Simulation summary

Formula; Space group; System; Functional; Remark; Result
rhombohedral ordered Sc0.8In0.2N; R-3m; -0.75% strain applied along the [11-20] axis; DFT-PBEsol; -; "reciprocal of the direction-averaged inverse hole effective mass 0.381 mₑ; energy difference ΔE with respect to the unstrained lattice 0.806 meV atom⁻¹; stress along the uniaxial loading direction (positive for tension) -2.827 GPa"
monoclinic Al8Te2Se3S3; Cm; -; DFT (LDA); -; reciprocal of the direction-averaged inverse hole effective mass 0.660 mₑ
cadmium iodide (CdI2); -; freestanding sheet; DFT (LDA); -; reciprocal of the direction-averaged inverse hole effective mass 0.604 mₑ
orthorhombic KO3Cl; Pnma; +2.25% [001]/[100] shear strain; GLLB-SC; doubtful; reciprocal of the direction-averaged inverse hole effective mass 9.325 mₑ
monoclinic CdPTe3; C2/m; [100] axis strained by -2.25%, remaining dimensions unchanged; PBE+D3(BJ); doubtful: the gap is so narrow that the bands may be inverted; reciprocal of the direction-averaged inverse hole effective mass 0.378 mₑ
rhombohedral aluminum carbide; R-3m; (0001) plane strained biaxially by +1.5%; DFT-PBEsol; -; reciprocal of the direction-averaged inverse hole effective mass 0.687 mₑ
monoclinic Zn3HgCdTe5; Cc; -; DFT-PBE; -; reciprocal of the direction-averaged inverse hole effective mass 0.094 mₑ
chalcopyrite lithium indium telluride; -; -; DFT-r2SCAN; -; reciprocal of the direction-averaged inverse hole effective mass 0.390 mₑ
tetragonal SnHfGe2O8; I-4; +1.6% strain applied along the [001] axis; PW91; doubtful; reciprocal of the direction-averaged inverse hole effective mass 1.189 mₑ
tetragonal Cs2GeSnCl6; P4/mmm; -; DFT-PBEsol; doubtful: the gap is so narrow that the bands may be inverted; reciprocal of the direction-averaged inverse hole effective mass 0.049 mₑ
monoclinic ordered Sn0.125Si0.875C; Cm; -; DFT (LDA); -; reciprocal of the direction-averaged inverse hole effective mass 0.697 mₑ
monoclinic Al2In2SbAs3; Pm; -; optB88-vdW; doubtful; reciprocal of the direction-averaged inverse hole effective mass 0.114 mₑ